DFT results

Compound; System; Theory; Remark; Result
barium-doped ZrO₂, antipolar orthorhombic phase (Pbca), 6.25% of cation sites doped, 3.12% of oxygen sites vacant as compensation; clamped to the polar phase's (111) plane at -2% biaxial strain, in its own lowest orientation, one quasi-random Zr30Ba2O62 cell; PBEsol; not checked against measurements; calculated energy band gap (counting any defect levels) 3.74 eV
ZrO₂:(Ge,Sn) in the polar Pca2₁ phase, on 6.25% and 6.25% of cation sites respectively; stress-free, one quasi-random Zr28Ge2Sn2O64 cell; r2SCAN+rVV10; not checked against measurements; calculated energy band gap (counting any defect levels) 4.35 eV
P42/nmc tetragonal ZrO₂, Er on 6.25% of cation sites, compensating O vacancies on 1.56% of O sites; clamped to the polar phase's (001) plane at -2% biaxial strain, in its own lowest orientation, one quasi-random Zr30Er2O63 cell; PBEsol; "not checked against measurements; 4f levels left out"; calculated energy band gap (counting any defect levels) 3.88 eV
antipolar orthorhombic (Pbca) HfO2 with Sr on 6.25% of the cation sites and compensating vacancies on 3.12% of the O sites; clamped to the polar phase's (001) plane at 0% biaxial strain, in its own lowest orientation, one quasi-random Hf30Sr2O62 cell; HSE06 on r2SCAN+rVV10 geometries; not checked against measurements; calculated energy band gap (counting any defect levels) 5.78 eV
HfO₂:Be (Pca2₁, 3.12% cation-site substitution, 1.56% of O sites vacant for charge balance); clamped to the polar phase's (111) plane at 0% biaxial strain, in its own lowest orientation, one quasi-random Hf31BeO63 cell; LDA; not checked against measurements; calculated energy band gap (counting any defect levels) 3.71 eV
O-deficient orthorhombic Pca2_1 Hf₀.₅Zr₀.₅O₂ with uncompensated vacancies on 1.56% of the O sites; clamped to the polar phase's (001) plane at +2% biaxial strain, in its own lowest orientation, one quasi-random Hf16Zr16O63 cell; r2SCAN+rVV10; not checked against measurements; calculated energy band gap (counting any defect levels) 1.69 eV
P21/c Hf₀.₅Zr₀.₅O₂ with 9.38% of the cations replaced by Ga and 9.38% by P; stress-free, one quasi-random Hf13Zr13Ga3P3O64 cell; HSE06 on r2SCAN+rVV10 geometries; not checked against measurements; calculated energy band gap (counting any defect levels) 5.14 eV
rock salt-type GaN:Ca,Ge (4.17% Ca, 4.17% Ge, relative to all cations); stress-free, one quasi-random Ga44Ca2Ge2N48 cell; r2SCAN; the same calculation in HSE06 missed its lab check; calculated energy band gap (counting any defect levels) 0.88 eV
polar orthorhombic (Pca21) Hf0.5Zr0.5O2 with N on 3.12% of the anion sites and compensating vacancies on 1.56% of the O sites; clamped to the polar phase's (111) plane at +2% biaxial strain, in its own lowest orientation, one quasi-random Hf16Zr16O61N2 cell; PBEsol; not checked against measurements; calculated energy band gap (counting any defect levels) 3.30 eV
Fe-substituted AlN in the layered hexagonal phase, kept flat, with Fe at 8.33% cation-site occupancy; stress-free, one quasi-random Al44Fe4N48 cell; HSE06 on r2SCAN+rVV10 geometries; this method missed its lab check; calculated energy band gap (counting any defect levels) 2.08 eV
zinc blende AlN with Mg on 4.17% of the cation sites and Ge on 4.17% of the cation sites; stress-free, one quasi-random Al44Mg2Ge2N48 cell; HSE06 on r2SCAN+rVV10 geometries; this method missed its lab check; calculated energy band gap (counting any defect levels) 3.58 eV
monoclinic (P21/c) Hf0.75Zr0.25O2 with Al on 6.25% of the cation sites and compensating vacancies on 1.56% of the O sites; stress-free, one quasi-random Hf23Zr7Al2O63 cell; HSE06 on r2SCAN+rVV10 geometries; not checked against measurements; calculated energy band gap (counting any defect levels) 5.52 eV
layered hexagonal (held flat) Zn0.67Mg0.33O with uncompensated vacancies on 4.17% of the O sites; stress-free, one quasi-random Zn32Mg16O46 cell; HSE06 on r2SCAN+rVV10 geometries; this method missed its lab check; calculated energy band gap (counting any defect levels) 2.46 eV
zb-AlN:Mg,Sn with Mg on 16.7% and Sn on 16.7% of cation sites; stress-free, one quasi-random Al32Mg8Sn8N48 cell; LDA; the same calculation in HSE06 missed its lab check; calculated energy band gap (counting any defect levels) 1.87 eV
antipolar orthorhombic (Pbca) HfO2 with Si on 3.12% of the cation sites and Ce on 3.12% of the cation sites; stress-free, one quasi-random Hf30SiCeO64 cell; HSE06 on r2SCAN+rVV10 geometries; not checked against measurements; calculated energy band gap (counting any defect levels) 3.98 eV
zb-AlN:Li,P with Li on 12.5% and P on 12.5% of cation sites; stress-free, one quasi-random Al36Li6P6N48 cell; r2SCAN; the same calculation in HSE06 missed its lab check; calculated energy band gap (counting any defect levels) 1.65 eV
wurtzite AlN alloyed with Sr and Sn at 12.5% and 12.5% of the cation sites, respectively; stress-free, one quasi-random Al36Sr6Sn6N48 cell, uniform polarization reversal through the layered hexagonal structure; HSE06 on r2SCAN+rVV10 geometries; -; calculated energy band gap (at the transition state) 2.54 eV
zinc blende GaN with Zn on 12.5% of the cation sites and Sn on 12.5% of the cation sites; stress-free, one quasi-random Ga36Zn6Sn6N48 cell; HSE06 on r2SCAN+rVV10 geometries; this method missed its lab check; calculated energy band gap (counting any defect levels) 1.95 eV
rock salt-type GaN:Ca,Nb (16.7% Ca, 8.33% Nb, relative to all cations); stress-free, one quasi-random Ga36Ca8Nb4N48 cell; r2SCAN+rVV10; the same calculation in HSE06 missed its lab check; calculated energy band gap (counting any defect levels) 1.98 eV
Dy-doped rocksalt GaN with 4.17% of the cation sites substituted; stress-free, one quasi-random Ga46Dy2N48 cell; HSE06 on r2SCAN+rVV10 geometries; "this method missed its lab check; 4f levels left out"; calculated energy band gap (counting any defect levels) 1.76 eV
phosphorus-substituted GaN in the wurtzite structure at an anion-site concentration of 8.33%; stress-free, Ga48P4N44 cell; HSE06; this method missed its lab check; calculated energy band gap (counting any defect levels) 2.76 eV
tetragonal (P42/nmc) ZrO₂ co-doped with 3.12 at.% Ba and 3.12 at.% Mo (cation basis); stress-free, one quasi-random Zr30BaMoO64 cell; PBEsol; not checked against measurements; calculated energy band gap (counting any defect levels) 2.33 eV
P21/c Hf₀.₅Zr₀.₅O₂ with 9.38% of the cations replaced by La and 9.38% by P; stress-free, one quasi-random Hf13Zr13La3P3O64 cell; r2SCAN; not checked against measurements; calculated energy band gap (counting any defect levels) 4.12 eV
wurtzite Zn₀.₆₇Mg₀.₃₃O:Ga with 4.17% cation-site substitution and 2.08% of cation sites vacant for charge compensation; stress-free, one quasi-random Zn29Mg16Ga2O48 cell, uniform polarization reversal through the layered hexagonal structure; HSE06 on r2SCAN+rVV10 geometries; -; calculated energy band gap (at the transition state) 3.25 eV